Simulation summary

Compound  Space group  Theory  Frequency of the lowest Γ-point optical mode (negative values denote imaginary frequencies) [cm⁻¹]  Average lattice thermal conductivity at room temperature [W/m-K]  κL perpendicular to c at room temperature [W/m-K]  c-axis component of the lattice thermal conductivity tensor at room temperature [W/m-K]  Average κL at room temperature (isotopically pure) [W/m-K]
CdCsP  P63/mmc, No. 194  r²SCAN  42.04  1.954  2.450  0.961  1.973